{"formula": "F on O's site in amorphous InGaZnO4 of low density (5.24 g/cm³)", "case": "at an O site originally bonded to Ga at 1.87 Å, In at 2.11 Å, In at 2.15 Å", "xc": "DD-PBE0", "remark": "a learned potential made the glass; not checked against measurements; one site in one model", "incorporation energy of ½F2 into the O vacancy (initial charge 0, final charge +1, Fermi energy at the CBM, negative if exothermic) [eV]": -3.35, "incorporation energy of ½F2 into the O vacancy (initial charge +2, final charge +1, Fermi energy at the CBM, negative if exothermic) [eV]": -5.03}